Computed values

* Pt1 S4 Se2 Sn2, atomically thin sheet: GGA-PBEsol (remark: doubtful) ionization energy 5.94 eV
* trigonal Mn1 O6 Pb1 Te1(11-20) [P312], 7.7 Å slab: r2SCAN+rVV10 (remark: not the ground state) magnetic moment 0.33 μB per atom
* rhombohedral C2 Hf1 Ta1 [R-3m], Zr atom occupying a Ta lattice site, 1 in every 7 substituted: GGA-PBEsol density of states within about 0.4 eV of the Fermi level 0.259 states/eV per atom
* trigonal Hf3 S3 Se2 Te1 [P3m1], Sb atom occupying a Te lattice site, 1 in every 4 substituted: rMS-RPBEl density of states within about 0.4 eV of the Fermi level 0.175 states/eV per atom
* tetragonal Ag5 Au3 [I-4m2]: SevenNet-0 (machine-learned potential) (remark: without LO-TO splitting) highest zone-center phonon 133 cm⁻¹
* monoclinic Br4 Cs1 S1 Ta1(100) [C2], 5.6 Å slab: GGA-PBEsol calculated smallest direct gap 2.208 eV
* trigonal Al2 C2 Mn1 Mo3(11-20) [P3m1], 5.9 Å slab: HSE06 hybrid DFT density of states within about 0.2 eV of the Fermi level 0.329 states/eV per atom, spin polarisation near the Fermi level 0.44 %, largest spin moment on one atom 3.296 μB
* hexagonal Ge1 Pd1 Ti1 [P6₃mc]: v2-sregTM calculated band gap 0.00 eV
* triclinic magnesium orthotitanate [P-1]: AM05 hole mass (harmonic mean over directions) 0.914 m_e
* hexagonal In1 Ni6 Sn1 [P-6m2], neutral Ni vacancy (site 2 of 2), 24-atom cell, μ_i = μ_i(pure element): LAK (remark: doubtful: it includes the strain energy of another functional's geometry) formation energy 0.44 eV
* Ca3BSbO3 [P63/mmc], Ge substituting for B, 1 in 6: GGA-PBEsol net spin moment of the cell 1 μB, largest spin moment on one atom 0.097 μB
* hexagonal nickel nitride, neutral N vacancy, 24-atom simulation cell: GGA-PBEsol density of states within about 0.4 eV of the Fermi level 0.991 states/eV per atom